Task: estimate the r²SCAN+rVV10 result for the reaction Zr* + 4 F* → Zr vacancy + ZrF4(g) at a top Zr atom (originally bonded to 6 F; already out on the surface, 6.4 Å from its lattice site) on fluorinated monoclinic ZrO2(-111) surface at a F coverage of 18.0 nm⁻² (in a rebuilt form of the surface, 1.33 nm² cell) (remark: not checked against measurements; the surface has many rebuilt forms, and lower ones may exist; the surface is metastable, as it has a lower form).
Answer: desorption energy of the etch product 2.53 eV

Task: estimate the HSE06-D3(BJ)//r²SCAN+rVV10 result for the reaction Al(dmae)3* → Al vacancy + Al(dmae)3(g) (dmae = 2-dimethylaminoethoxide) at a top Al atom (originally bonded to 5 F) on α-AlF3(01-12) at its fivefold site (1.92 nm² cell) (remark: not checked against measurements; a state may be metastable; crowded by its periodic images).
Answer: desorption energy of the etch product 5.93 eV

Q: What does r²SCAN+rVV10 give for the reaction Sc(NMe2)* + 2 F* → Sc vacancy + ScF2(NMe2)(g) at a top Sc atom (originally bonded to 6 F) on sixfold-coordinated site on ScF3(100) (1.62 nm² cell) (remark: not checked against measurements; includes a rearrangement of the surface; the vacancy's form may be peculiar to r2SCAN+rVV10)?
A: The desorption energy of the etch product is 4.68 eV.

Task: estimate the RPBE//r²SCAN+rVV10 result for the reaction Mg(CH3COO)2* → Mg vacancy + Mg(CH3COO)2(g) at a top Mg atom (originally bonded to 5 Cl) on (10-14) MgCl2 (1.56 nm² cell) (remark: not checked against measurements).
Answer: desorption energy of the etch product 1.06 eV

Q: What does rev-vdW-DF2//r²SCAN+rVV10 give for the reaction Hf(CF3COO)4* → Hf vacancy + Hf(CF3COO)4(g) at a top Hf atom (originally bonded to 6 F) on (100) HfF4 (1.52 nm² cell) (remark: not checked against measurements; a state may be metastable)?
A: The desorption energy of the etch product is 3.24 eV.

Task: estimate the r²SCAN+rVV10 result for the reaction Ga(C2H5)3* → Ga vacancy + Ga(C2H5)3(g) at a top Ga atom (originally bonded to 5 F) on non-crystalline GaF3 (1.39 nm² cell) (remark: not checked against measurements; a state may be metastable; one site of one small amorphous model).
Answer: desorption energy of the etch product 2.19 eV

Q: What does RPBE//r²SCAN+rVV10 give for the reaction CuCl(CO)2* + H* (on O) → Cu vacancy holding 1 H + CuCl(CO)2(g) at a top Cu atom (originally bonded to 1 O) on clean (111) surface of Cu2O (1.24 nm² cell) (remark: not checked against measurements; a state may be metastable; its electronic state is in doubt)?
A: The desorption energy of the etch product is 1.08 eV.

Task: estimate the ωB97M-V//r²SCAN+rVV10 result for the reaction Sr(acnac)2* → Sr vacancy + Sr(acnac)2(g) (acnac = 4-iminopent-2-en-2-olate) at a top Sr atom (originally bonded to 7 F) on (111) SrF2 (1.29 nm² cell) (remark: not checked against measurements).
Answer: desorption energy of the etch product 5.15 eV

Q: What does ωB97M-V//r²SCAN+rVV10 give for the reaction Sn(OiPr)4* + 4 H* (on O) → Sn vacancy holding 4 H + Sn(OiPr)4(g) at a top Sn atom (originally bonded to 5 O) on clean rutile SnO2(110) surface (1.29 nm² cell) (remark: not checked against measurements; a state may be metastable; sensitive to the slab's thickness)?
A: The desorption energy of the etch product is 3.86 eV.

Task: estimate the r²SCAN+rVV10 result for the reaction Y(CH3)2* + F* → YF(CH3)2(g) at the added Y atom (originally bonded to 6 F) on YF3(010) with one added YF3 unit (1.66 nm² cell) (remark: not checked against measurements).
Answer: desorption energy of the etch product 3.13 eV

Task: estimate the r²SCAN+rVV10 result for the reaction Zn* + 2 F* → Zn vacancy + ZnF2(g) at a top Zn atom (originally bonded to 5 F) on (101) ZnF2 (1.32 nm² cell) (remark: not checked against measurements).
Answer: desorption energy of the etch product 3.72 eV

Q: What does r²SCAN+rVV10 give for the reaction Cd(acac)* + F* → Cd vacancy + CdF(acac)(g) at a top Cd atom (originally bonded to 7 F) on (111) CdF2 (1.50 nm² cell) (remark: not checked against measurements)?
A: The desorption energy of the etch product is 4.45 eV.

Q: What does rev-vdW-DF2//r²SCAN+rVV10 give for the reaction Zr(tfac)3* + F* → ZrF(tfac)3(g) (tfac = trifluoroacetylacetonate) at the added Zr atom (originally bonded to 6 F) on β-ZrF4(100) slab with one ZrF4 unit added (1.54 nm² cell) (remark: not checked against measurements; crowded by its periodic images)?
A: The desorption energy of the etch product is 2.15 eV.

Q: What does ωB97M-V//r²SCAN+rVV10 give for the reaction In(N2H4)* + 3 F* → In vacancy + InF3(N2H4)(g) at a top In atom (originally bonded to 6 F) on (01-12) InF3 (1.17 nm² cell) (remark: not checked against measurements)?
A: The desorption energy of the etch product is 4.73 eV.

Q: What does RPBE//r²SCAN+rVV10 give for the reaction Ni(CH3COO)2* → Ni(CH3COO)2(g) at the added Ni atom (originally bonded to 3 Ni) on Ni(111) with an adatom (1.30 nm² cell) (remark: not checked against measurements; a structure isn't fully relaxed; another spin state is close in energy)?
A: The desorption energy of the etch product is 0.71 eV.

Task: estimate the r²SCAN+rVV10 result for the reaction CoCl2(PMe3)2* + 2 H* (on O) → Co vacancy holding 2 H + CoCl2(PMe3)2(g) at a top Co atom (originally bonded to 5 O) on clean (100) surface of CoO (1.42 nm² cell) (remark: not checked against measurements; a structure isn't fully relaxed; another spin state is close in energy).
Answer: desorption energy of the etch product 2.51 eV